DFT results

[r2SCAN+rVV10] GaKSe2 in C2/c, (001) facet, thickness t = 10.7 Å: electron affinity = 2.64 eV
[BEEF-vdW] CuLa3 in Imm2, (100) facet, thickness t = 5.4 Å (remark: doubtful: it includes the strain energy of another functional's geometry): surface energy = 0.92 J/m2
[HSE06] Sr2Nb2O7 in C2/m: formation energy = -2.99 eV/atom
[WC] zinc diphosphide in Pna2_1, (100) facet, thickness t = 13.8 Å (remark: doubtful: it includes the strain energy of another functional's geometry): surface energy = 0.64 J/m2
[PBEsol+DMFT] Co2ZrY in P4/mmm, W_{Zr} defect, 1 of 8 replaced: largest lasting moment of a d shell in the paramagnet = 0.538 μB, largest instantaneous moment of a d shell = 1.518 μB
[r2SCAN+SOC] B1 zirconium nitride, Ce_{Zr} defect, 1 of 16 replaced: density of states within about 0.4 eV of the Fermi level = 0.362 states/eV per atom
[MACE-MPA-0+D3(BJ) (machine-learned potential)] SmSeO3Cl in Pnma, (010) facet, thickness t = 3.6 Å: surface energy = 0.60 J/m2
[PBEsol] Ga2In3PSb4 in Imm2 (remark: without LO-TO splitting): highest zone-center phonon = 284 cm-1
[PBEsol] Li2BiSbTe4 in P2/m, neutral F interstitial, 32-atom cell, from the pure elements: formation energy = -2.29 eV
[EAM (force field)] Mg3Pd4Al2 in P-3m1: lowest optical phonon at the zone centre (negative if imaginary) = 50.01 cm⁻¹
[r2SCAN] Y3NiIn5 in P31m: lattice constant a = 7.434 Å, lattice constant c = 4.413 Å
[r2SCAN] B2 AlIr in Pm-3m, Sn_{Ir} defect, 1 of 16 replaced: lattice constant a = 3.017 Å, mean distance from the doped site to its 8 nearest neighbours = 2.718 Å, change in volume per atom = 2.399 %